{"formula": "gaseous Se(OEt)", "case": "name: ethoxoselenium", "xc": "ωB97M-V//ωB97X-D3(BJ)", "cation relaxation energy (E_relaxed − E_neutral geometry) [eV]": -0.21, "energy change on structural relaxation of the anion after vertical electron attachment [eV]": -0.23}
{"formula": "the gas-phase dissociative ionization e⁻ + CF2I2 → CFI2⁺ + F + 2 e⁻", "xc": "PBE0-D3(BJ)//ωB97X-D3(BJ)", "0 K thermochemical threshold energy [eV]": 12.28}
{"formula": "diamond-cubic Ge", "sg": "Fd-3m", "case": "interstitial H, net spin 1 μB at charge 0 and 0 μB at charge -1, in a metastable form at charge 0", "xc": "DD-r2SCAN", "remark": "one charge is never the lowest (negative U); such values missed their lab check", "1D effective phonon energy ħΩ, charge 0, 0/-1 CCD [meV]": 13, "lattice relaxation energy in charge state -1, starting from the relaxed structure of charge state 0 [eV]": 0.12, "electron–phonon coupling strength (Huang–Rhys factor) in charge state -1, from the geometry of charge state 0": 8.3, "1D effective phonon energy ħΩ, charge -1, 0/-1 CCD [meV]": 14, "emission FWHM at 0 K for electron capture in charge state 0 [eV]": 0.10}
{"formula": "free-standing 2H-WSe2 monolayer containing Mn_W beside V_Se", "xc": "r2SCAN+rVV10", "remark": "not checked against measurements", "formation energy when neutral (from α-Mn, bcc W and solid Se) [eV]": 3.35}
{"formula": "diamond cubic Si", "sg": "Fd-3m", "case": "Ge on Si's site next to interstitial H, net spin 0 μB at charge +1 and 1 μB at charge 0", "xc": "r2SCAN + one-dimensional multiphonon theory with HSE06 coupling", "remark": "one charge is never the lowest (negative U); from an extrapolated curve; other routes probably dominate; such values missed their lab check badly, and real capture can be far faster", "electron-capture cross section of the +1 charge state at room temperature, direct multiphonon process [cm²]": 1e-14}
{"formula": "wurtzite GaN doped with 41.7% In on the cation sites", "case": "unstressed, one Ga28In20N48 SQS, +P to −P along the lowest unconstrained path located, 48 f.u. switched", "xc": "HSE06 on r2SCAN+rVV10 geometries", "computed bandgap (at the transition state) [eV]": 1.86}
{"formula": "Ir(111) with 1.0 F per nm² on its terrace", "case": "etch step *IrF + *F → IrF2(g) (the Ir is an adatom, and takes F from the terrace), 1.02 nm² cell", "xc": "RPBE//r2SCAN+rVV10", "remark": "not checked against measurements; the open-shell product is less sure", "effective activation energy Ea,eff (largest uphill climb from any state to a later one, desorption included) [eV]": 3.22}
{"formula": "zinc blende InP", "sg": "F-43m", "case": "substitutional O on the P site", "xc": "DD-RSH-CAM", "remark": "not converged with the cell's size; this method missed its lab check on levels", "emission FWHM at room temperature for hole capture in charge state 0 [eV]": 0.21}
{"formula": "amorphous HfO2 with 6.7 OH per nm²", "case": "surface Hf atom (bonded to 6 O, and to P of the adsorbate; 3.3 Å below the adsorbate-free surface's top heavy atom) beside intact adsorbed PH3, coverage 0.84 per nm²", "xc": "PBEsol ΔSCF on r2SCAN+rVV10 geometries", "remark": "its lab check passed, but had no case like this; one small patch, and a learned potential made the glass; less sure for a transition metal in a compound", "Hf 4f7/2 core-level shift with respect to the substrate line [eV]": 0.21}
{"formula": "gas-phase dissociation TaCl4(NEt2)⁺ → TaCl3(NEt2) + Cl⁺", "xc": "ωB97M-V//ωB97X-D3(BJ)", "remark": "not checked against measurements; the ion is at best metastable", "dissociation energy at 0 K [eV]": 8.32}
{"formula": "a-In-Zn-O (cation ratio In:Zn = 2:1)", "case": "O atom (bonded to 3 In and 1 Zn; 3.91 Å from the defect) at interstitial H (charge -1; as H on metal; nearest metals Zn at 1.7 Å, In at 1.8 Å, Zn at 3.0 Å, In at 3.2 Å and In at 3.3 Å)", "xc": "HSE06 on r2SCAN geometries", "remark": "such values missed their lab check; a learned potential made the glass; usually not the lowest form at this charge; the sign means little, as η is near 1", "¹⁷O C_Q [MHz]": -1.73}
{"formula": "outward diffusion of H at the Cu(111) surface", "case": "2.0 H atoms/nm², from its most stable site 2.15 to 4.3 Å deep to that up to 2.15 Å deep", "xc": "RPBE on rescaled rev-vdW-DF2 geometries", "overall barrier height excluding zero-point energy [eV]": 0.33}
{"formula": "neutral Na atom interacting with a neutral Cs atom in vacuum", "case": "lowest electronic state found, head-on collision, vs. center-of-mass energy", "xc": "scalar-relativistic r2SCAN", "remark": "not checked against measurements", "minimum internuclear distance at a collision energy of 1 eV [angstrom]": 2.499, "minimum internuclear distance at a collision energy of 3 eV [angstrom]": 2.130, "minimum internuclear distance at a collision energy of 10 eV [angstrom]": 1.734, "minimum internuclear distance at a collision energy of 30 eV [angstrom]": 1.380, "minimum internuclear distance at a collision energy of 100 eV [angstrom]": 1.023, "minimum internuclear distance at a collision energy of 300 eV [angstrom]": 0.772}
{"formula": "bare W(110)", "case": "O atom (in C5MoO5; bonded to C; one of 3 alike) of the adsorbed product of the step Mo(CO)6 → Mo(CO)5* + CO*, coverage 0.88 per nm²", "xc": "r2SCAN on r2SCAN+rVV10 geometries", "remark": "the product may have lower forms", "Bader atomic charge q(O) in the electronic ground state [e]": -1.13, "range of initial-state O 1s core-level shifts among like atoms (max − min) [eV]": 0.31}
{"formula": "alpha-Hf", "xc": "PBEsol + Boltzmann transport with electron-phonon scattering", "a-axis phonon-limited resistivity at 295 K [uOhm cm]": 30.0, "phonon-limited electrical resistivity along c at 295 K [uOhm cm]": 27.2, "phonon-limited electrical resistivity at 295 K from the direction-averaged conductivity [uOhm cm]": 29.0, "electron mean free path at 295 K, ρλ/ρph [nm]": 4.68}
{"formula": "oxygen vacancy near the a-HfO2/a-InGaZnO4 interface", "case": "0.1 Å into the amorphous InGaZnO4 from interface 2, total charge +2, reaction: H in the O vacancy + H on a nearby anion → the vacancy + H2", "xc": "r2SCAN + transition-state theory with a kT/h prefactor", "remark": "one path at one site in one model; the reactants have a lower arrangement; not checked against measurements", "log10 of the forward rate constant (s⁻¹) from the ZPE-corrected barrier at 125 °C": 5.6, "log10 of the forward rate constant (s⁻¹) from the ZPE-corrected barrier at 400 °C": 8.8}
{"formula": "amorphous SiO2 film surface with an areal OH density of 4.1/nm²", "case": "reaction O-[C6H15Si]* + MoCl5 → O-MoCl4* + [C6H15Si]Cl at a full inhibitor layer of butyl(dimethylamino)dimethylsilane (bound by SiMe2(nBu)(NMe2) + H* → SiC6H15* + C2H7N; 2.1 per nm²), 1.45 nm² supercell, gas pressure 10 Pa", "xc": "transition-state theory on r2SCAN+rVV10", "remark": "not checked against measurements; an unconfirmed saddle; one patch of a glass that a learned potential made; the slab has a lower form; with estimated vibrations", "log₁₀ of the Arrhenius prefactor for the surface reaction starting from the adsorbed state, in s⁻¹, at 400 °C": 12.2, "base-10 logarithm of the unimolecular rate constant from the adsorbed state in s⁻¹ at 400 °C": -4.9}
{"formula": "reaction Ru(cymene)(tmm)* → Ru(tmm)* + cymene* on Ru(0001)", "case": "cymene: p-cymene, tmm: trimethylenemethane", "xc": "harmonic transition-state theory on RPBE//rev-vdW-DF2", "remark": "DFT didn't follow the whole path; the saddle is mainly another motion than the bond's breaking; the reactant is unbound in this method, so this means little", "log10 of the forward rate constant in s⁻¹ at 200 °C": 6.1, "log10 of the forward rate constant in s⁻¹ at 300 °C": 7.2, "log10 of the forward rate constant in s⁻¹ at 400 °C": 8.1}
{"formula": "(110) surface of molybdenum carrying 0.9 F per nm² on the terrace", "case": "etch step *MoOF + *F → MoOF2(g) (the Mo is an adatom, and takes F from the terrace), 1.12 nm² surface cell", "xc": "RPBE//r2SCAN+rVV10", "remark": "not checked against measurements", "ΔE to the adsorbed final state, prior to desorption [eV]": 0.31}
{"formula": "adsorbed HBr on the Si0.5Ge0.5(100)-2×1 surface with singly H-terminated dimers (one H per dimer atom)", "case": "associative (non-dissociative) adsorption at 0.82 nm⁻²", "xc": "RPA@PBEsol//r2SCAN+rVV10", "remark": "not checked against measurements; one random arrangement of the alloy", "adsorbate binding energy Eb (more negative = stronger binding) [eV]": -0.14}
{"formula": "the aqueous cleavage of the Ge-Si bond of Ge(OSiH3)2(SiH3)-SiH3 (a cluster model of SiGe under its native oxide) by HF", "case": "3 further explicit waters, etchant at 1 mol/L, associative path", "xc": "PBE0-D3(BJ)/SMD//B3LYP-D4", "remark": "this method missed its lab check", "reactant-complex free energy at 25 °C, referenced to the free reactants [kJ mol⁻¹]": 23.3, "free energy of the adduct intermediate relative to the isolated reactants at 25 °C [kJ mol⁻¹]": 52.7, "Gibbs free energy ΔG at 25 °C of the second transition state, in which the Ge–Si bond breaks and H is transferred, referenced to infinitely separated reactants [kJ mol⁻¹]": 154.4, "free energy of the product complex with respect to the isolated reactants at 25 °C [kJ mol⁻¹]": 12.7}
{"formula": "unsupported 6-cation-layer ZrO2 (100) slab cleaved from the monoclinic P21/c phase", "case": "lattice relaxed parallel to the surface, original as-cut areas, both faces bare", "xc": "HSE06 on r2SCAN+rVV10 geometries", "remark": "not checked against measurements", "specific surface energy (mean of both faces) [J/m^2]": 1.62, "ΔE_tot w.r.t. the bulk P21/c phase [meV per cation]": 465.5, "unsigned vacuum potential jump ΔV_vac between opposite faces [eV]": 0.00}
{"formula": "a-Si3N4 with 4.3 NH2/nm² and 4.3 NH/nm²", "case": "(2,4-dimethylpentadienyl)(ethylcyclopentadienyl)ruthenium adsorbed on a full inhibitor layer of acetic acid (bound by AcOH + NH2* → C2H3O2* + NH3; 4.3 per nm²), 1.16 nm² supercell", "xc": "rev-vdW-DF2//r2SCAN+rVV10", "remark": "not checked against measurements; one patch of a glass that a learned potential made; the slab has a lower form", "molecular E_ads, negative for exothermic adsorption [eV]": -0.85}
{"formula": "AlN", "sg": "P63mc", "case": "substitutional Sn solute on the N site at the (0001) growth fault (I1), defect charge of -1", "xc": "r²SCAN", "tin Bader net charge at the nearest site to the fault plane [e]": -2.68, "nearest-neighbor distance of Sn on the site nearest the fault plane [angstrom]": 2.327, "QTAIM charge of Sn at a site remote from the fault [e]": -2.70, "dNN(Sn) far from the fault [angstrom]": 2.323}